According to r²SCAN, an In atom (bonded to 6 O; 3.98 Å from the defect) at an O vacancy (charge 0; the missing O was bonded to 3 In and 1 Ga; nearest metals In at 1.7 Å, Ga at 1.8 Å, In at 2.4 Å, In at 2.6 Å and Zn at 3.3 Å) in low-density a-InGaZnO4 (ρ = 5.53 g/cm³) (remark: not checked against measurements; a learned potential made the glass; with the core hole its sign may differ) has an initial-state indium 1s core-electron binding energy minus its mean value in the film without defects of -0.24 eV and a defect-induced initial-state shift in the In 1s binding energy of the same atom of 0.01 eV.